formula; space group; case; functional; remark; result; experimental value
In₃GaAs₂Sb₂; #6; Sn-for-Sb substitution (4-fold site), 25% Sn; r2SCAN+D3(BJ); -; near-Fermi-level density of states (DOS, window half-width ≈ 0.4 eV) 0.355 states/eV per atom; -
MnB2; P6/mmm; Ti substituting for Mn, 1 in 8; PBEsol; -; "near-Fermi-level density of states (DOS, window half-width ≈ 0.4 eV) 0.345 states/eV per atom; spin polarization near the Fermi level -10.10 %; net magnetic moment of the simulation cell (spin only) 2.7 Bohr magnetons; maximum spin magnetic moment on a single atom 2.172 Bohr magnetons"; -
Ge-I; -; -; WC; -; "near-Fermi-level density of states (DOS, window half-width ≈ 0.4 eV) 0.041 states/eV per atom; Hill-averaged shear modulus GH 46.41 GPa; aggregate Young's modulus Y (VRH) 113.5 GPa; elastic stiffness constant C11 114.1 GPa; elastic stiffness constant C12 45.09 GPa; elastic stiffness constant C44 56.61 GPa"; shear modulus 56.4 GPa (treated as isotropic solid), Young's modulus 132 GPa, C11 129.8 GPa (single crystal, 298 K), C12 48.26 GPa, C44 67.1 GPa (diamond structure)
GeSi₆C; #6; Sb-for-Ge substitution, 1 in 4; PBEsol; -; near-Fermi-level density of states (DOS, window half-width ≈ 0.4 eV) 0.153 states/eV per atom; -
Li₄CuFeCl₈; #12; Se-for-Cl substitution (next to 1 Fe and 4 Li), 12.5% Se; PBEsol; doubtful; "near-Fermi-level density of states (DOS, window half-width ≈ 0.4 eV) 0.325 states/eV per atom; spin polarization near the Fermi level -41.85 %; net magnetic moment of the simulation cell (spin only) 3.429 Bohr magnetons"; -
SnSb₂S₂Te₂; #166; -; optB88-vdW; doubtful: the average over energy may be far from the value at the Fermi level itself, and can even change the other way; near-Fermi-level density of states (DOS, window half-width ≈ 0.4 eV) 0.361 states/eV per atom; -
TaWCN; #25; -; r2SCAN; -; near-Fermi-level density of states (DOS, window half-width ≈ 0.4 eV) 0.079 states/eV per atom; -
L12 Pd₃Pt; -; -; rSCAN; doubtful; near-Fermi-level density of states (DOS, window half-width ≈ 0.4 eV) 1.532 states/eV per atom; -
Rh₃CoNi₂; #155; -; PBEsol; -; "near-Fermi-level density of states (DOS, window half-width ≈ 0.4 eV) 1.354 states/eV per atom; spin polarization near the Fermi level -19.37 %; maximum spin magnetic moment on a single atom 1.950 Bohr magnetons; alloy formation enthalpy from the P-6m2 parent compounds RhCo and RhNi -11.23 meV atom⁻¹"; -
ordered Sn₀.₃₇₅Ge₀.₆₂₅; #160; neutral Ge vacancy (site 4 of 5), 32-atom cell; PBEsol; -; near-Fermi-level density of states (DOS, window half-width ≈ 0.4 eV) 0.234 states/eV per atom; -
ordered W₀.₈Mo₀.₂N; #38; Zr-for-W substitution (site 3 of 4), 25% Zr; r2SCAN; -; near-Fermi-level density of states (DOS, window half-width ≈ 0.4 eV) 0.406 states/eV per atom; -
LiFeP; #129; Cu-for-Li substitution, 25% Cu; r2SCAN; -; near-Fermi-level density of states (DOS, window half-width ≈ 0.4 eV) 0.531 states/eV per atom; -
ordered W₀.₅Mo₀.₅N; #156; neutral N vacancy (next to 1 Mo and 3 W), 36-atom cell; WC; -; near-Fermi-level density of states (DOS, window half-width ≈ 0.4 eV) 0.659 states/eV per atom; -
HfTiSi2; P21/m; under +3% of biaxial strain in the (100) plane (on the ordered crystal's own axes); PBE; -; near-Fermi-level density of states (DOS, window half-width ≈ 0.4 eV) 0.408 states/eV per atom; -
orthorhombic NiGe; -; -; optB88-vdW; -; near-Fermi-level density of states (DOS, window half-width ≈ 0.4 eV) 0.310 states/eV per atom; -
Ta2NbWO8; P-1; -; PBE; -; near-Fermi-level density of states (DOS, window half-width ≈ 0.4 eV) 0.440 states/eV per atom; -
TaC; P63mc; neutral Ta vacancy (site 2 of 2), 32-atom cell; r2SCAN+rVV10; -; near-Fermi-level density of states (DOS, window half-width ≈ 0.4 eV) 0.344 states/eV per atom; -
Ta; #229; substitutional Zr atom, 1 in 32; rVV10; -; near-Fermi-level density of states (DOS, window half-width ≈ 0.4 eV) 1.265 states/eV per atom; -
ordered InP₀.₇₅As₀.₂₅; #166; neutral P-on-In antisite (next to 6 P), 32-atom cell; PBEsol; -; near-Fermi-level density of states (DOS, window half-width ≈ 0.4 eV) 0.406 states/eV per atom; -
Pt₃Ni₅Si₈; #6; Pd-for-Ni substitution (site 2 of 5), 10% Pd; PBEsol; -; near-Fermi-level density of states (DOS, window half-width ≈ 0.4 eV) 0.300 states/eV per atom; -
InSnPBr; #160; neutral Sn-on-P antisite, 28-atom cell; r2SCAN; -; near-Fermi-level density of states (DOS, window half-width ≈ 0.4 eV) 0.345 states/eV per atom; -
Fe₃CoPt₅Ni₃; #10; -; PBE; -; "near-Fermi-level density of states (DOS, window half-width ≈ 0.4 eV) 0.842 states/eV per atom; spin polarization near the Fermi level -44.95 %; maximum spin magnetic moment on a single atom 3.180 Bohr magnetons"; -
AgCuAu₃Sn₃; #6; Cd-for-Au substitution (site 3 of 3), 16.7% Cd; PBE; -; near-Fermi-level density of states (DOS, window half-width ≈ 0.4 eV) 0.406 states/eV per atom; -
Ti₃NbC₂; #44; Ta-for-Ti substitution (site 2 of 3), 16.7% Ta; PBE; -; near-Fermi-level density of states (DOS, window half-width ≈ 0.4 eV) 0.673 states/eV per atom; -